Relaxed structures from a DFT study of Mg on Ga's site at the Ga core of the 30° Shockley partial in GaSb (F-43m)

They can include metastable forms and reference structures, such as a clean host or a free molecule. Learned potentials proposed many of the starting structures, and made any amorphous part.

The defect in the dipole's cell (Ga287MgSb288, charge +1), relaxed in r2SCAN:
576
Lattice="23.1983 -21.2788 1.0439 21.9976 21.2788 -0.9209 0 0 17.3492" pbc="T T T"
Sb 13.515 10.174 -0.382
Ga 31.073 11.069 -0.305
Sb 18.605 6.636 -0.192
Sb 26.13 6.625 -0.151
Ga 21.113 7.513 -0.155
Ga 28.622 7.512 -0.211
Sb 21.084 10.167 -0.175
Sb 28.589 10.162 -0.221
Ga 16.042 11.046 -0.249
Ga 23.59 11.049 -0.168
Sb 16.068 13.709 -0.226
Ga 26.09 14.59 -0.166
Sb 23.708 3.085 -0.063
Ga 18.672 3.984 -0.117
Ga 26.199 3.973 -0.088
Sb 23.59 13.704 -0.137
Ga 18.589 14.593 -0.148
Sb 26.118 17.245 -0.091
Sb 18.654 17.254 -0.065
Ga 21.178 18.154 -0.035
Sb 21.346 -0.448 0.088
Ga 16.461 0.45 0.065
Ga 23.837 0.434 0.078
Ga 21.5 -3.099 0.202
Sb 14.018 -0.482 0.152
Ga 14.036 -3.143 0.304
Ga 29.066 -3.104 0.285
Sb 31.692 -7.514 0.444
Ga 11.608 -6.823 0.498
Ga 34.21 -6.574 0.547
Sb 11.627 -4.211 0.506
Sb 34.243 -3.885 0.458
Sb 9.077 -7.579 0.642
Ga 6.606 -3.128 0.769
Ga 36.838 -3.138 0.87
Sb 6.649 -0.451 0.928
Ga 4.213 0.481 1.037
Sb 37.211 -0.519 1.161
Sb 44.593 -0.458 1.177
Ga 42.115 0.446 1.235
Sb 4.567 3.121 1.297
Ga 7.123 3.985 1.371
Mg 34.841 0.67 1.544
Sb 7.179 6.646 1.478
Ga 37.357 4.128 1.56
Sb 37.385 6.75 1.629
Ga 9.716 7.491 1.695
Sb 12.361 3.043 1.832
Sb 34.874 3.349 1.789
Ga 32.363 7.567 1.813
Sb 32.342 10.207 1.837
Ga 12.252 11.083 1.761
Sb 14.811 6.632 1.868
Sb 17.31 10.172 1.935
Sb 10.366 -0.673 2.001
Ga 14.867 3.974 1.954
Ga 29.936 3.993 1.999
Sb 22.373 6.626 2.023
Sb 29.887 6.645 1.951
Ga 17.329 7.513 1.961
Ga 24.872 7.507 2.015
Sb 24.84 10.16 1.997
Ga 27.337 11.04 1.955
Ga 19.825 11.051 1.99
Sb 19.839 13.709 2.022
Sb 27.33 13.69 1.983
Ga 22.349 14.595 2.043
Sb 19.943 3.091 2.076
Sb 27.462 3.087 2.086
Ga 22.443 3.973 2.09
Sb 22.401 17.252 2.125
Ga 24.908 18.151 2.105
Sb 25.144 -0.453 2.24
Ga 27.64 0.435 2.211
Ga 22.772 -17.266 2.335
Sb 32.537 -0.489 2.299
Sb 17.611 -0.449 2.294
Ga 12.735 0.437 2.264
Ga 20.097 0.443 2.253
Sb 20.267 -18.166 2.359
Sb 22.833 -14.611 2.421
Ga 25.344 -13.729 2.436
Ga 22.836 -6.634 2.444
Sb 22.775 -3.982 2.379
Ga 17.755 -3.101 2.398
Ga 25.278 -3.105 2.389
Ga 17.878 -13.673 2.475
Sb 25.364 -11.073 2.472
Sb 17.866 -11.032 2.512
Ga 20.364 -10.16 2.468
Ga 27.878 -10.201 2.523
Sb 20.335 -7.511 2.455
Sb 27.865 -7.544 2.501
Ga 15.315 -6.658 2.533
Sb 15.273 -4.005 2.482
Sb 30.336 -4.02 2.494
Ga 30.379 -6.673 2.586
Ga 10.336 -3.261 2.612
Ga 32.838 -3.109 2.553
Sb 32.938 -11.108 2.692
Ga 12.849 -10.214 2.655
Sb 12.834 -7.574 2.69
Sb 35.469 -7.516 2.752
Ga 7.823 -6.709 2.825
Sb 7.84 -4.068 2.882
Ga 38.005 -6.685 2.984
Ga 8.11 0.452 2.988
Sb 38.062 -4.025 3.064
Ga 40.599 -3.128 3.154
Sb 3.053 -0.46 3.211
Ga 0.583 0.456 3.273
Sb 40.832 -0.462 3.384
Ga 38.37 0.473 3.367
Sb 8.433 3.066 3.526
Sb 38.533 3.135 3.686
Ga 36.121 7.564 3.829
Ga 11 3.88 3.925
Sb 10.995 6.569 3.897
Ga 33.592 4.137 3.953
Sb 33.604 6.757 3.993
Ga 13.515 7.493 4.01
Sb 13.516 10.172 3.958
Ga 31.089 11.065 4.023
Sb 18.599 6.628 4.146
Ga 28.628 7.522 4.123
Sb 28.596 10.172 4.114
Ga 16.039 11.048 4.094
Sb 16.06 13.714 4.122
Sb 16.153 3.089 4.166
Sb 31.174 3.122 4.187
Ga 18.667 3.973 4.223
Ga 26.2 3.974 4.246
Sb 26.138 6.627 4.181
Ga 21.109 7.508 4.183
Sb 21.086 10.165 4.161
Ga 23.592 11.049 4.168
Sb 23.603 13.707 4.198
Ga 18.582 14.594 4.191
Ga 26.106 14.595 4.169
Sb 26.157 17.254 4.242
Sb 23.712 3.087 4.27
Sb 18.637 17.255 4.277
Ga 21.159 18.151 4.305
Sb 21.393 -0.451 4.407
Sb 28.829 -0.462 4.445
Ga 16.295 0.445 4.433
Ga 23.876 0.437 4.391
Ga 31.283 0.473 4.386
Sb 24.001 -18.161 4.498
Ga 19.037 -17.261 4.547
Ga 26.523 -17.263 4.519
Ga 21.51 -3.103 4.537
Sb 13.794 -0.476 4.544
Sb 19.086 -14.603 4.629
Sb 26.594 -14.608 4.61
Ga 21.588 -13.719 4.598
Sb 21.6 -11.062 4.635
Ga 24.107 -10.182 4.637
Sb 24.088 -7.526 4.623
Ga 19.076 -6.642 4.626
Sb 19.018 -3.991 4.565
Sb 26.546 -3.996 4.583
Ga 14.011 -3.124 4.644
Ga 29.058 -3.115 4.629
Ga 29.118 -13.733 4.681
Sb 29.151 -11.07 4.707
Ga 16.606 -10.178 4.694
Sb 16.582 -7.53 4.687
Ga 26.599 -6.653 4.655
Sb 14.118 -11.082 4.789
Ga 31.677 -10.198 4.835
Sb 31.684 -7.523 4.783
Ga 11.546 -6.648 4.844
Sb 34.208 -3.92 4.793
Ga 34.207 -6.605 4.89
Sb 11.523 -3.979 4.858
Sb 9.07 -7.569 4.976
Ga 6.668 -3.142 5.099
Ga 36.765 -3.124 5.215
Sb 6.918 -0.477 5.205
Ga 4.418 0.452 5.328
Sb 37.088 -0.458 5.541
Sb 44.499 -0.458 5.53
Ga 42.021 0.456 5.597
Sb 4.597 3.109 5.624
Ga 7.139 3.978 5.69
Sb 7.191 6.641 5.804
Ga 37.373 4.077 5.907
Sb 37.363 6.712 5.983
Ga 9.723 7.49 6.027
Ga 34.827 0.715 6.057
Sb 34.855 3.307 6.132
Ga 12.254 11.083 6.1
Sb 12.324 3.024 6.189
Sb 14.8 6.615 6.21
Ga 32.35 7.582 6.182
Sb 32.338 10.217 6.183
Ga 14.849 3.949 6.299
Ga 29.915 4.003 6.349
Sb 29.875 6.653 6.294
Ga 17.321 7.501 6.299
Ga 24.875 7.504 6.349
Sb 17.309 10.162 6.269
Sb 24.84 10.156 6.333
Ga 19.825 11.045 6.324
Ga 27.337 11.035 6.294
Sb 27.326 13.684 6.326
Sb 19.949 3.09 6.41
Sb 27.444 3.088 6.428
Ga 22.447 3.972 6.427
Sb 22.376 6.624 6.357
Sb 19.843 13.704 6.352
Ga 22.354 14.594 6.372
Sb 22.411 17.251 6.448
Ga 24.918 18.157 6.426
Ga 20.125 0.442 6.549
Sb 17.645 -0.454 6.565
Sb 25.088 -0.461 6.597
Sb 32.574 -0.461 6.594
Ga 27.561 0.435 6.583
Sb 20.248 -18.162 6.705
Ga 22.76 -17.262 6.676
Sb 22.764 -3.991 6.722
Ga 17.757 -3.106 6.722
Ga 25.265 -3.113 6.73
Sb 22.827 -14.607 6.761
Ga 17.862 -13.698 6.817
Ga 25.338 -13.719 6.776
Sb 25.366 -11.063 6.81
Ga 20.353 -10.173 6.81
Sb 20.325 -7.522 6.8
Sb 27.876 -7.529 6.841
Ga 22.826 -6.644 6.786
Sb 15.276 -4.01 6.801
Sb 30.355 -3.987 6.841
Ga 12.574 0.42 6.764
Sb 17.854 -11.051 6.855
Ga 27.883 -10.189 6.864
Ga 15.32 -6.662 6.858
Ga 30.396 -6.653 6.927
Ga 32.885 -3.113 6.92
Sb 32.941 -11.109 7.03
Ga 12.848 -10.218 6.957
Sb 12.838 -7.58 6.954
Sb 35.468 -7.517 7.098
Ga 10.308 -3.258 7.136
Ga 7.818 -6.721 7.169
Ga 37.994 -6.653 7.321
Sb 7.819 -4.083 7.255
Sb 38.031 -3.98 7.413
Ga 40.58 -3.119 7.492
Sb 3.102 -0.452 7.465
Ga 0.625 0.457 7.539
Ga 7.947 0.48 7.489
Sb 10.296 -0.667 7.748
Sb 40.729 -0.45 7.743
Ga 38.236 0.494 7.863
Sb 8.398 3.09 7.882
Sb 38.512 3.145 8.073
Sb 10.986 6.577 8.239
Ga 36.108 7.577 8.179
Ga 10.98 3.892 8.274
Sb 33.61 6.712 8.326
Ga 13.511 7.495 8.349
Sb 13.517 10.173 8.295
Ga 33.596 4.071 8.371
Ga 16.041 11.051 8.422
Ga 31.072 11.069 8.362
Sb 16.067 13.718 8.442
Sb 16.172 3.085 8.502
Sb 31.152 3.128 8.526
Sb 18.607 6.632 8.481
Sb 26.127 6.625 8.523
Ga 21.115 7.51 8.518
Ga 28.617 7.513 8.472
Sb 21.087 10.165 8.497
Sb 28.589 10.162 8.455
Ga 23.592 11.046 8.505
Sb 23.593 13.702 8.534
Ga 18.591 14.595 8.519
Ga 26.092 14.588 8.506
Sb 23.705 3.084 8.613
Ga 18.675 3.98 8.557
Ga 26.195 3.973 8.594
Sb 26.122 17.243 8.579
Sb 18.654 17.254 8.596
Ga 21.178 18.155 8.629
Ga 16.464 0.449 8.739
Ga 31.299 0.488 8.724
Sb 24.011 -18.162 8.823
Ga 26.533 -17.264 8.841
Sb 14.021 -0.482 8.826
Sb 21.34 -0.451 8.76
Sb 28.843 -0.462 8.752
Ga 23.829 0.432 8.75
Ga 19.026 -17.262 8.896
Sb 26.6 -14.608 8.937
Ga 21.582 -13.721 8.939
Sb 19.003 -3.987 8.905
Sb 26.542 -3.996 8.92
Ga 21.497 -3.102 8.877
Sb 19.078 -14.606 8.975
Ga 29.127 -13.741 9.01
Sb 21.6 -11.066 8.973
Sb 29.155 -11.075 9.042
Ga 16.594 -10.179 9.034
Ga 24.107 -10.184 8.977
Sb 16.566 -7.529 9.028
Sb 24.09 -7.528 8.961
Ga 26.6 -6.652 8.993
Ga 19.061 -6.64 8.966
Ga 14.037 -3.144 8.978
Ga 29.051 -3.112 8.974
Sb 14.094 -11.055 9.128
Sb 31.686 -7.518 9.125
Ga 31.679 -10.196 9.171
Ga 11.608 -6.825 9.172
Ga 34.206 -6.593 9.232
Sb 11.627 -4.213 9.181
Sb 34.228 -3.906 9.16
Sb 9.077 -7.578 9.312
Ga 6.608 -3.127 9.438
Ga 36.776 -3.039 9.589
Sb 6.656 -0.451 9.594
Ga 4.224 0.483 9.698
Sb 44.578 -0.455 9.823
Ga 42.096 0.451 9.878
Sb 36.907 -0.383 10.023
Sb 4.571 3.122 9.968
Ga 7.126 3.986 10.044
Sb 7.182 6.647 10.152
Ga 37.314 4.07 10.286
Sb 37.355 6.705 10.326
Ga 9.718 7.493 10.37
Ga 12.257 11.084 10.437
Sb 12.362 3.043 10.507
Sb 34.83 3.234 10.525
Sb 14.813 6.631 10.543
Ga 32.346 7.59 10.498
Sb 32.335 10.223 10.509
Ga 14.869 3.973 10.628
Sb 29.879 6.645 10.633
Ga 17.331 7.511 10.631
Sb 17.314 10.168 10.601
Ga 27.336 11.041 10.632
Sb 10.367 -0.673 10.674
Ga 29.932 3.992 10.725
Sb 22.372 6.625 10.698
Ga 24.872 7.507 10.692
Sb 24.839 10.16 10.672
Ga 19.828 11.05 10.661
Sb 19.843 13.708 10.689
Sb 27.329 13.692 10.658
Ga 22.353 14.594 10.711
Sb 19.943 3.09 10.752
Sb 27.454 3.089 10.769
Ga 22.443 3.972 10.768
Sb 22.405 17.251 10.789
Ga 24.911 18.151 10.773
Sb 25.113 -0.458 10.922
Sb 32.508 -0.441 10.9
Ga 12.737 0.436 10.938
Ga 20.098 0.443 10.93
Ga 27.594 0.437 10.909
Sb 20.263 -18.166 11.036
Ga 22.77 -17.265 11.006
Sb 17.612 -0.449 10.97
Sb 22.833 -14.61 11.095
Ga 25.345 -13.726 11.11
Sb 25.367 -11.069 11.147
Ga 20.352 -10.174 11.144
Sb 20.327 -7.522 11.131
Ga 22.828 -6.642 11.12
Sb 22.766 -3.989 11.055
Ga 17.755 -3.102 11.073
Ga 25.267 -3.11 11.069
Ga 17.851 -13.7 11.16
Sb 17.853 -11.053 11.189
Ga 27.882 -10.193 11.199
Sb 27.873 -7.533 11.178
Ga 15.314 -6.657 11.208
Sb 15.273 -4.005 11.156
Sb 30.345 -3.99 11.181
Ga 32.851 -3.068 11.246
Ga 12.848 -10.213 11.334
Ga 30.388 -6.651 11.266
Ga 10.335 -3.26 11.285
Sb 32.942 -11.106 11.368
Sb 12.834 -7.572 11.365
Sb 35.478 -7.514 11.431
Ga 34.806 0.716 11.353
Ga 7.82 -6.705 11.495
Ga 38.01 -6.662 11.646
Sb 7.838 -4.065 11.555
Sb 38.071 -3.998 11.723
Ga 8.108 0.451 11.662
Ga 40.619 -3.128 11.82
Sb 3.065 -0.46 11.865
Ga 0.6 0.459 11.913
Sb 40.888 -0.47 12.036
Ga 38.423 0.406 12.106
Sb 8.433 3.065 12.2
Sb 38.544 3.092 12.385
Ga 36.111 7.57 12.517
Ga 11 3.879 12.599
Sb 10.995 6.568 12.572
Sb 13.518 10.171 12.632
Ga 33.625 4.184 12.687
Sb 33.589 6.791 12.663
Ga 13.515 7.492 12.685
Ga 31.08 11.082 12.695
Sb 16.153 3.089 12.842
Sb 18.599 6.63 12.821
Ga 28.626 7.523 12.807
Sb 21.085 10.167 12.835
Sb 28.594 10.174 12.791
Ga 16.043 11.043 12.757
Ga 23.591 11.051 12.844
Sb 16.07 13.705 12.775
Ga 26.104 14.598 12.844
Sb 23.712 3.088 12.95
Sb 31.211 3.1 12.868
Ga 18.667 3.974 12.898
Ga 26.2 3.976 12.931
Sb 26.135 6.629 12.859
Ga 21.109 7.51 12.858
Sb 23.6 13.709 12.872
Ga 18.59 14.587 12.86
Sb 18.653 17.244 12.941
Sb 26.153 17.256 12.916
Ga 21.171 18.148 12.972
Sb 21.388 -0.451 13.089
Sb 28.816 -0.455 13.115
Ga 16.296 0.446 13.108
Ga 23.869 0.438 13.08
Ga 31.286 0.423 13.082
Sb 24.006 -18.159 13.165
Ga 19.027 -17.263 13.224
Ga 26.526 -17.26 13.188
Sb 19.017 -3.99 13.24
Ga 21.508 -3.102 13.214
Sb 13.794 -0.475 13.22
Sb 19.086 -14.607 13.306
Sb 26.598 -14.604 13.282
Ga 21.587 -13.72 13.272
Sb 21.6 -11.063 13.309
Ga 24.107 -10.182 13.312
Sb 24.088 -7.527 13.298
Ga 26.598 -6.652 13.331
Ga 19.076 -6.641 13.301
Sb 26.543 -3.997 13.26
Ga 14.011 -3.122 13.319
Ga 29.049 -3.102 13.314
Ga 29.122 -13.727 13.354
Sb 29.157 -11.063 13.381
Ga 16.606 -10.175 13.37
Sb 16.582 -7.527 13.362
Sb 14.12 -11.077 13.465
Ga 31.683 -10.186 13.508
Sb 31.698 -7.508 13.458
Ga 11.545 -6.643 13.518
Sb 11.522 -3.975 13.532
Sb 34.248 -3.884 13.469
Sb 9.066 -7.555 13.649
Ga 34.218 -6.573 13.558
Ga 6.665 -3.143 13.774
Ga 36.825 -3.086 13.893
Sb 6.911 -0.477 13.879
Ga 34.913 0.716 13.884
Ga 4.41 0.453 14.001
Sb 44.563 -0.464 14.179
Ga 42.112 0.459 14.226
Sb 37.215 -0.462 14.295
Sb 4.594 3.11 14.297
Ga 7.138 3.977 14.364
Sb 7.191 6.641 14.477
Ga 37.356 4.07 14.575
Sb 37.371 6.707 14.656
Ga 9.723 7.492 14.7
Sb 34.882 3.224 14.774
Ga 32.334 7.62 14.842
Ga 12.254 11.089 14.772
Sb 12.322 3.024 14.864
Sb 14.799 6.615 14.886
Sb 17.308 10.164 14.942
Sb 32.331 10.245 14.853
Ga 14.848 3.949 14.974
Ga 29.943 3.984 15.018
Sb 22.375 6.627 15.034
Sb 29.88 6.643 14.967
Ga 17.32 7.503 14.973
Ga 24.874 7.507 15.026
Sb 24.838 10.159 15.009
Ga 19.824 11.046 15.001
Ga 27.335 11.039 14.97
Sb 19.842 13.705 15.03
Sb 27.323 13.687 15.003
Ga 22.352 14.595 15.049
Sb 19.948 3.093 15.087
Sb 27.46 3.09 15.105
Ga 22.446 3.974 15.104
Sb 22.408 17.253 15.126
Ga 24.916 18.158 15.104
Sb 17.645 -0.452 15.242
Sb 32.773 -0.366 15.184
Ga 20.123 0.445 15.23
Ga 22.769 -17.257 15.346
Sb 25.099 -0.457 15.279
Ga 27.576 0.437 15.266
Sb 20.265 -18.158 15.37
Sb 22.836 -14.603 15.432
Ga 25.345 -13.714 15.449
Sb 22.766 -3.988 15.397
Ga 17.758 -3.104 15.398
Ga 25.266 -3.109 15.406
Ga 12.57 0.421 15.439
Ga 17.862 -13.694 15.49
Sb 25.372 -11.057 15.483
Sb 17.858 -11.047 15.529
Ga 20.356 -10.17 15.484
Ga 27.889 -10.179 15.537
Sb 20.327 -7.519 15.474
Sb 27.889 -7.518 15.513
Ga 15.321 -6.657 15.532
Ga 22.828 -6.641 15.46
Sb 15.277 -4.006 15.475
Sb 30.385 -3.96 15.506
Ga 12.847 -10.207 15.628
Sb 12.838 -7.571 15.628
Ga 30.408 -6.627 15.597
Ga 32.901 -3.015 15.56
Sb 32.943 -11.108 15.701
Sb 35.473 -7.51 15.765
Ga 7.816 -6.72 15.848
Ga 10.306 -3.257 15.812
Sb 7.816 -4.082 15.932
Ga 38.014 -6.689 15.981
Sb 38.079 -4.035 16.052
Sb 3.102 -0.451 16.148
Ga 40.614 -3.129 16.161
Ga 0.625 0.458 16.225
Ga 7.937 0.478 16.167
Sb 10.29 -0.666 16.424
Sb 40.908 -0.47 16.379
Ga 38.474 0.471 16.451
Sb 8.394 3.089 16.557
Sb 38.545 3.134 16.721
Ga 36.112 7.594 16.835
Ga 10.977 3.892 16.948
Sb 10.984 6.577 16.913
Ga 33.634 4.11 16.974
Sb 33.612 6.741 16.958
Ga 13.509 7.496 17.023
Sb 16.171 3.086 17.177
Sb 31.203 3.112 17.191
Sb 28.917 -0.45 17.404
Ga 31.417 0.453 17.369
Sb 24.011 -18.16 17.498
Ga 26.533 -17.264 17.516
Ga 19.038 -17.255 17.563
Sb 19.094 -14.599 17.642
Sb 26.601 -14.608 17.611
Ga 21.593 -13.715 17.61
Sb 21.608 -11.059 17.646
Ga 24.113 -10.178 17.649
Sb 24.097 -7.522 17.633
Ga 19.065 -6.635 17.64
Sb 19.006 -3.983 17.579
Sb 26.555 -3.988 17.59
Ga 29.127 -13.74 17.684
Sb 29.157 -11.073 17.715
Ga 16.599 -10.17 17.705
Sb 16.569 -7.521 17.701
Ga 26.607 -6.646 17.663
Sb 14.099 -11.041 17.796
Ga 31.681 -10.192 17.842
